HSE12s run on CuPdSn (I4/mmm, #139), neutral tin antisite on the copper site, 30-atom cell finished: electronic density of states near the Fermi level (within about 0.4 eV) = 0.258 states/eV per atom